{"compound": "V-Ga-Pb compound V₄GaPb", "space_group": "P4/mmm", "method": "DFT (r2SCAN)", "formation energy [eV/atom]": 0.0}
{"compound": "hafnium zirconium tantalum selenide HfZr₂TaSe₈", "space_group": "P2/m", "method": "optB88-vdW", "formation energy [eV/atom]": -1.3}
{"compound": "L12 Fe3Pt", "space_group": "Pm-3m", "method": "BEEF-vdW", "formation energy [eV/atom]": -0.1}
{"compound": "Mn-Ni-Ga compound Mn₂NiGa₃", "space_group": "P4/mmm", "method": "BLYP", "remark": "doubtful: it includes the strain energy of another functional's geometry", "formation energy [eV/atom]": 0.0}
{"compound": "MnPdS2", "space_group": "R-3m", "method": "PET-OMat-S (machine-learned potential)", "formation energy [eV/atom]": -0.5}
{"compound": "MoW₃S₇Te", "space_group": "P3m1", "method": "SCAN+rVV10", "formation energy [eV/atom]": -0.8}
{"compound": "Mg-Al compound Mg₂Al", "space_group": "C2/c", "method": "DFT (r2SCAN)", "formation energy [eV/atom]": 0.0}
{"compound": "Ru3Co4Sn2", "space_group": "P-3m1", "method": "PET-OMat-S (machine-learned potential)", "remark": "not the ground state", "formation energy [eV/atom]": 0.2}